Calculated properties

gas-phase reaction MoCl5 + Si(OH)(NH2)3 → Mo(OSi(NH2)3)Cl4 + HCl, second reactant: a molecular model of a silanol on nitride; surface modeled: silicon nitride; PW6B95-D3(BJ)//ωB97X-D3(BJ) (remark: not checked against measurements); reaction enthalpy at 298 K: -59.9 kJ/mol
gas-phase reaction Rh(allyl)3 + NH3 → Rh(allyl)2(NH2) + propene; CCSD(T)//PBE0-D3(BJ) (remark: not checked against measurements); reaction enthalpy at 298 K: 81.3 kJ/mol
gas-phase oxidative addition Ir(MeCp) + Si2H6 → Ir(MeCp)(SiH3)2; ωB97M-V//ωB97X-D3(BJ) (remark: this method missed its lab check on transition metals' reaction enthalpies; strong spin-orbit coupling is left out); reaction enthalpy at 298 K: -355.7 kJ/mol; Gibbs energy of reaction at 100 °C and 1 bar: -288.5 kJ/mol; Gibbs energy of reaction at 200 °C and 1 bar: -269.8 kJ/mol; Gibbs energy of reaction at 300 °C and 1 bar: -251.1 kJ/mol; Gibbs energy of reaction at 400 °C and 1 bar: -232.5 kJ/mol
gas-phase reaction Mg(OEt)2 + H2O → Mg(OH)(OEt) + EtOH; CCSD(T)//PBE0-D3(BJ) (remark: not checked against measurements); reaction enthalpy at 298 K: 3.1 kJ/mol
the gas-phase reaction SnMe3(tBu) → SnHMe3 + Me2C=CH2; ωB97M-V//PBE0-D3(BJ) (remark: not checked against measurements); reaction enthalpy at 298 K: 84.8 kJ/mol; Gibbs energy of reaction at 298 K and 1 bar: 33 kJ/mol; Gibbs energy of reaction at 500 K and 1 bar: -3 kJ/mol; Gibbs energy of reaction at 700 K and 1 bar: -40 kJ/mol
gas-phase reaction GaCl2(O2CH) → GaHCl2 + CO2; CCSD(T)//PBE0-D3(BJ) (remark: not checked against measurements); reaction enthalpy at 298 K: 78.4 kJ/mol
gas-phase reaction W(OEt)6 + NH3 → W(NH2)(OEt)5 + EtOH; r2SCAN-D4//PBE0-D3(BJ) (remark: not checked against measurements); reaction enthalpy at 298 K: 53.1 kJ/mol
gas-phase reaction EtCpH → EtCp + H, EtCpH: 1-ethylcyclopentadiene; r2SCAN+rVV10//PBE0-D3(BJ) (remark: not checked against measurements); reaction enthalpy at 298 K: 317.7 kJ/mol